Computed values

Task: estimate the DFT (LDA) result for Ga3AlP4 (Amm2) (at 1.5 GPa).
Answer: hole effective mass (harmonic mean over directions) 0.239 mₑ